Calculated properties

Crystal & Theory & Remark & Shortest distance to an Si atom at the most stable adsorption site [Å] & Δz from the clean surface's topmost atom, at the most stable binding site [Å] & q_Bader at the most stable adsorption site [e] & abs(ms) of the adatom from Hirshfeld partitioning, lowest-energy adsorption site [μ_B] \\
\hline
single Co adatom on F-terminated Si(111) (one F per surface Si atom) & r2SCAN+rVV10 & the adatom is metastable, as it's lower once it enters or rearranges the surface; it lies within the top layers, so is no ordinary adatom; may depend on the cell and k-mesh; an idealized termination & 2.26 & -2.21 & -0.29 & 0.57 \\